crystal	space group	case	theory	remark	result
amorphous In-Ga oxide (In:Ga = 1:2)	-	108 O atoms, defect-free, quenched sample 4	LAK on r2SCAN geometries	such values missed their lab check; a learned potential made the glass	overall mean magnitude of the ¹⁷O NMR quadrupolar coupling C_Q 4.22 MHz; ¹⁷O QCC C_Q (mean magnitude over the 79 oxygen atoms coordinated to 3 metal centers) 4.82 MHz; ¹⁷O QCC C_Q (mean magnitude over the 27 oxygen atoms coordinated to 4 metal centers) 2.37 MHz
single magnesium adatom on a bare ZrN(100) surface	-	-	RPBE	the same calculation in r2SCAN+rVV10 missed its lab check on metal adatoms; the program warned about an electronic state	atomic adsorption energy with respect to the isolated atom (negative means binding) -0.602 eV
interstitially incorporated Mo in amorphous SrTiO3	-	q = +6, midgap Fermi level, mean over the most stable site in each supercell	PBEsol on r2SCAN geometries	not checked against measurements; a learned potential made the glass; this method may prefer other sites	E_sol (ref. bulk Mo) 0.21 eV; solution energy referenced to the isolated Mo atom -6.90 eV
Aurivillius-phase strontium bismuth tantalate	#36	Sc-on-Ta substitution	DD-RSH-CAM	-	distance between Sc and its nearest neighbor O in the +2 charge state 1.97 angstrom; distance of the Sc atom from the lattice site, charge +2 0.16 angstrom; distance between Sc and its nearest neighbor O in the +1 charge state 1.94 angstrom; distance of the Sc atom from the lattice site, charge +1 0.28 angstrom; distance between Sc and its nearest neighbor O in the -2 charge state 2.02 angstrom; distance of the Sc atom from the lattice site, charge -2 0.03 angstrom